Task: estimate the r2SCAN+rVV10 result for the reaction N-H* + Ru(dmpd)2 → N-Ru(dmpd)* + Hdmpd (Ru(dmpd)2 = bis(2,4-dimethylpentadienyl)ruthenium) at a full inhibitor layer of acetic acid (bound by AcOH + NH2* → C2H3O2* + NH3; 4.3 per nm²) on a-Si<sub>3</sub>N<sub>4</sub> slab terminated by NH<sub>2</sub> (4.3 nm⁻²) and NH (4.3 nm⁻²) (1.16 nm² of surface per supercell) (remark: a spectator ligand has slipped on or left its metal; one patch of a glass that a learned potential made; the slab has a lower form).
Answer: partial charge of the reacting N atom at the transition state from Bader analysis -2.04 e, partial charge of the reacting H atom at the transition state from Bader analysis 0.26 e, partial charge of the reacting Ru atom at the transition state from Bader analysis 0.94 e and partial charge of the reacting C atom at the transition state from Bader analysis -0.22 e